Simulation summary

When an O–O defect pair (O_i–O_i) in hafnium zirconate (Pc) (polar orthorhombic phase, Hf and Zr in alternate (001) planes, charge 0, at a 3-fold site of O, C1 symmetry, local vibrational mode: the highest of 2, mainly a stretch of O-O) is calculated with HSE06 at r2SCAN's lattice (remark: its lab check passed, but had no case like this; the structure may be metastable in r2SCAN), the mode frequency (harmonic) is 1048 cm⁻¹. When oxygen vacancy in amorphous In–Ga–O (In:Ga = 1:2) (sample mean) is calculated with HISS + transition-state theory with r2SCAN prefactors (remark: a learned potential made the glass; not checked against measurements), the log10 D (cm²/s) at 100 °C, q = +2 is -25.2, the log10 D (cm²/s) at 200 °C, q = +2 is -20.0, the log10 D (cm²/s) at 300 °C, q = +2 is -16.6 and the log10 D (cm²/s) at 400 °C, q = +2 is -14.2. We ran DD-PBE0 on HSE06 geometries on an O–O defect pair (O_i–O_i) in C-type yttrium sesquioxide (charge +1, spin 1/2, about C1 symmetry, nucleus: O with 1 O at 1.46 Å and 3 Y at 2.23 to 2.43 Å, part of the defect, 2.72 Å from the atom with the most spin) and found that its ¹⁷O hyperfine coupling (Axx + Ayy + Azz)/3 is 2.41 MHz, its anisotropic ¹⁷O hyperfine coupling constant b (A∥ = a + 2b) is -0.75 MHz, its ¹⁷O nuclear quadrupole coupling e²Qq/h is -18.1 MHz and its local spin population from Voronoi analysis is 0.003 electrons. We ran RPBE on r2SCAN geometries on Ga substituting for C in tungsten monocarbide (P-6m2) (chemical-potential range limited by precipitation of the pure elements or by vacancies forming spontaneously, without other compounds as competing phases) (remark: not checked against measurements) and found that its defect formation energy of dissolved Ga, W-rich chemical potentials, bulk Ga reference is 5.48 eV and its defect formation energy of dissolved Ga, C-rich chemical potentials, bulk Ga reference is 5.89 eV. When the band of the Si-O stretch of OH bonded to Si (mixed with the bend of OH bonded to Si; motion of the slab's own bonds; the higher in wavenumber of 2 such; one mode per cell) at the reacting site before the step O-SiMe3* + SiH(NMe2)3 → O-SiH(NMe2)2* + SiMe3(NMe2) (earlier: SiMe3(NMe2) binds at O-H and loses NMe2 as HNMe2) on Q³ α-cristobalite SiO2(101) surface (4.9 SiOH nm⁻²) (in-plane cell area of 1.6 nm²) is calculated with rev-vdW-DF2, the mean bond distance of the stretching bonds is 1.645 Å. When the reaction AlH(CH3)2* → Al(CH3)2* + H* on Al-terminated θ-CuAl2(001) precovered with 2.2 Me-amd per nm² (1.83 nm² cell, Me-amd: N,N'-dimethylacetamidinate) is calculated with harmonic transition-state theory on RPBE//rev-vdW-DF2 (remark: the layer has a lower arrangement that the search missed), the log10 kf(200 °C) in s⁻¹ is 7.0, the log10 kf(300 °C) in s⁻¹ is 8.1, the log10 kf(400 °C) in s⁻¹ is 8.8, the log10(k_rev/s⁻¹) at 300 °C, per site at unit coverages is 11.5 and the log10 γ (reaction probability per gas-phase collision with the surface, no blocking by the layer, 300 °C) is -3.7. When the reaction Ge2H6(g) + Cl* → GeH3* + GeH3Cl(g) (exchange with a surface group; the two bonds swap partners) at a surface Ge atom on Cl-covered Ge(001)-2×1 (2.56 nm² cell) is calculated with r2SCAN+rVV10, the d(Ge-Ge) of the new bond, product is 2.43 Å. When a Na interstitial in niobium subnitride (P-31m) is calculated with DFT (r2SCAN) (remark: not checked against measurements), the heat of solution of Na from bulk sodium is 7.65 eV. When a platinum monosilicide(100) slab (Pnma) (MnP-type structure (b < a < c), 16.8 Å slab relaxed in a 1×1 cell, cleaved between atomic planes 0.81 Å apart, Si-terminated on both sides, outermost Si atom) is calculated with DFT (r2SCAN) (remark: in r2SCAN the structure is unstable, or nearly so, even before it's strained), the z − z_bulk (z along the outward surface normal) is -0.06 Å, the lateral displacement relative to the bulk-terminated position is 0.01 Å, the net Bader charge is 1.13 e and the shortest Si-Pt interatomic distance is 2.38 Å. When Be on C's site in C (Fd-3m) (charge +1, 3 unpaired electrons, no free-carrier scattering, 1e20 defects/cm³) is calculated with HSE06 (partly with r2SCAN force constants) + T-matrix and Boltzmann transport (remark: the same calculation in r2SCAN missed its lab check on dopants that give free carriers; leaves out scattering by the defect's spin or reorientation; from a small supercell, whose images affect the defect strongly), the decrease in the lattice contribution to the thermal conductivity at 300 K is 63 % and the 1/κ_defective − 1/κ_pristine at 300 K is 0.64 m K/kW. When NH3* dissociation into NH2* + H* on the Mo(110) surface at an acac coverage of 1.7 nm⁻² (1.75 nm² cell, acac: acetylacetonate) is calculated with rev-vdW-DF2 (remark: not checked against measurements; the search may have missed a lower arrangement of the layer), the reaction energy E_rxn, non-interacting separate adsorbates is -1.01 eV. When a vacant Ge site near the boundary between HfO2 and a Ge(001) substrate (Ge side of interface 1 (upper Ge(001) face adjoining HfO2), depth 1.8 Å, site with 4 Ge neighbors) is calculated with TASK (remark: one site in one model; includes a wider rearrangement of the stack; not converged with the cell's size; the same calculation in HSE06 missed its lab check), the effective correlation energy U_eff at charge state 0 is -1.79 eV, the effective correlation energy U_eff at charge state -1 is 0.28 eV, the effective correlation energy U_eff at charge state -2 is 1.24 eV and the effective correlation energy U_eff at charge state -3 is -0.37 eV. When a missing carbon atom at the silicon-terminated core of the 30° Shockley partial in carborundum (F-43m) (Burgers vector 1/6⟨112⟩, line along ⟨110⟩, glide plane (111), core structure: glide set, with its core atoms paired along the line, one defect per 12.3 Å of line) is calculated with HSE06 on r2SCAN geometries (remark: the same calculation in r2SCAN missed its lab check in Si), the defect–dislocation binding energy at EF = EV + 0.77 eV, positive for attraction is 0.95 eV and the defect–dislocation binding energy at EF = EV + 2.23 eV, positive for attraction is 2.32 eV. When Ni(CO) adsorbed on Ni-terminated δ-Ni2Si(100) (axes b < a < c) precovered with 5.7 CO per nm² (1.05 nm² cell) is calculated with rev-vdW-DF2, the net Bader charge of the adsorbate is -0.10 e, the work function change upon adsorption, ΔΦ is 0.08 eV and the harmonic ν_max of the adsorbate is 2026 cm⁻¹. When gaseous MnCp(CO)(CNMe) (name: carbonyl(cyclopentadienyl)(methyl isocyanide)manganese) is calculated with binary-encounter-Bethe (BEB) theory on G0W0 levels//ωB97X-D3(BJ) (remark: not checked against measurements; a ground state's spin is unsure), the Maxwellian electron-impact ionization rate coefficient at Te = 2 eV is 1.8e-15 m³/s, the Maxwellian electron-impact ionization rate coefficient at Te = 3 eV is 9.3e-15 m³/s, the Maxwellian electron-impact ionization rate coefficient at Te = 5 eV is 4.5e-14 m³/s and the Maxwellian electron-impact ionization rate coefficient at Te = 10 eV is 2e-13 m³/s. When an unsaturated bond on a Ge atom bonded to three other Ge atoms, close to the interface of SiO2 on Ge(001) (1.1 Å into the Ge from interface 2, total charge +1, reaction: Ge-H → bare Ge + H in a nearby bond) is calculated with r2SCAN + transition-state theory with a kT/h prefactor (remark: one path at one site in one model; a carrier stays in the bands, so the reacting atoms have another charge; not checked against measurements), the base-10 logarithm of the zero-point-corrected forward rate in s⁻¹ at 125 °C is -10.3 and the base-10 logarithm of the zero-point-corrected forward rate in s⁻¹ at 400 °C is -0.6. When a vacuum-separated Hf0.5Zr0.5O2 (001) slab containing 6 cation layers and constructed from the monoclinic structure (space group P21/c) (Hf and Zr in alternate planes, 2×1 cell, bare, doped with 1 Si for Hf per 53 Å² cell, dopants in the outermost cation layer at the face with the lower vacuum level before doping) is calculated with r2SCAN+rVV10 (remark: not checked against measurements; includes a lasting rearrangement of the host), the silicon doping energy ΔE for film + SiO2 (α-cristobalite) → doped film + HfO2 (monoclinic) is -0.458 eV per Si and the doping-induced shift in the vacuum-level offset (high-E_vac side minus low-E_vac side, as assigned before doping) is -0.78 eV. When a CuInP2S6-type monolayer of CuGaP2S6 in its polar form (the polar form is taken with its dipole pointing up, doped by two symmetric gates, carriers at 300 K, atoms held fixed, steps are vacuum above minus below, each extrapolated to the plane midway between the outermost atoms) is calculated with DFT (LDA) (remark: not checked against measurements), the electrostatic potential difference across the stack at a hole concentration of 10×10¹³ cm⁻² is 453.0 mV, the electrostatic potential difference across the stack at a hole concentration of 3×10¹³ cm⁻² is 444.6 mV, the electrostatic potential difference across the stack at a hole concentration of 1×10¹³ cm⁻² is 439.3 mV, the step in electrostatic potential with no mobile charge carriers is 434.3 mV, the ΔV at ne = 1×10¹³ cm⁻² is 425.2 mV and the ΔV at ne = 3×10¹³ cm⁻² is 407.8 mV. When a Ta–Mg defect pair (Ta_Hf–Mg_Hf) in baddeleyite-type hafnium(IV) oxide (charge -2, spin 1/2, about C1 symmetry, nucleus: Mg with 6 O at 2.04 to 2.26 Å, part of the defect, 3.15 Å from the atom with the most spin) is calculated with DD-PBE0 on HSE06 geometries (remark: the isotropic part lacks core polarization), the ²⁵Mg Fermi contact term a_iso is -1.22 MHz and the ²⁵Mg axial hyperfine parameter b (A∥ = a + 2b) is -0.14 MHz. We ran rev-vdW-DF2 on an ordered monolayer of the thiol C18H38S (R-SH → RS* + H*, R = octadecyl, H* on a surface anion) on uncovered (110) surface of GeO2 with the rutile structure (coverage 4.2 molecules nm⁻², 3 per surface cell) (remark: this kind of calculation missed its lab check; sensitive to the slab's thickness; not every molecule is bonded to the surface; protons moved, so the layer isn't quite the equation's product) and found that its coating thickness t (highest atom of the surface before coating to highest atom of the monolayer, H ignored) is 18.9 Å. When gaseous NbI (name: niobium monoiodide) is calculated with G0W0@ωB97X-D3(BJ)//ωB97X-D3(BJ) (remark: not checked against measurements), the electron binding energy of occupied level 1, numbered downward from the highest with degenerate levels taken together is 7.2 eV, the electron binding energy of occupied level 2, numbered downward from the highest with degenerate levels taken together is 7.3 eV, the electron binding energy of occupied level 3, numbered downward from the highest with degenerate levels taken together is 7.6 eV, the electron binding energy of occupied level 4, numbered downward from the highest with degenerate levels taken together is 7.8 eV, the electron binding energy of occupied level 5, numbered downward from the highest with degenerate levels taken together is 9.4 eV and the electron binding energy of occupied level 6, numbered downward from the highest with degenerate levels taken together is 9.8 eV. When Al(iPr-amd)I adsorbed on Al-terminated NiAl(100) (iPr-amd: N,N'-diisopropylacetamidinate) is calculated with rev-vdW-DF2 (remark: some starts fell apart, so it may be short-lived), the minimum Al(ads)-Al(surf) bond distance is 2.49 Å, the nearest-neighbour C_ads–Al_surf distance is 2.07 Å, the nearest-neighbour N_ads–Al_surf distance is 2.02 Å, the intra-adsorbate Al–C bond length is 2.50 Å, the longest C-C bond length in the adsorbate is 1.53 Å and the max. Al-N bond length (adsorbate) is 1.98 Å. We ran harmonic transition-state theory on rev-vdW-DF2 on the reaction ZrCp2Cl2* + SiCl3* → ZrCp2Cl* + SiCl4* on Si-terminated ZrSi2(021) (axes c < a < b) (remark: this method missed its lab check on barriers; a lower minimum than the products' lies just after the saddle) and found that its log10(k_rev/s⁻¹) at 300 °C, per site at unit coverages is 13.0. When an O atom (in a molecule with no bond to the surface; bonded to H and O; donating an H bond to N; one of 2 alike) of intact adsorbed H2O2 on (0001) surface of β-Si3N4 with NH2 and NH coverages of 6.0 and 6.0 nm⁻² (coverage = 0.67/nm2) is calculated with r2SCAN ΔSCF on r2SCAN+rVV10 geometries (remark: its lab check passed, but had no case like this; less sure, as electrons probably drifted into a level that the hole pulls down), the binding energy Eb of the oxygen 1s level with respect to the vacuum level of the surface without adsorbates (calibrated to one measured line) is 536.74 eV.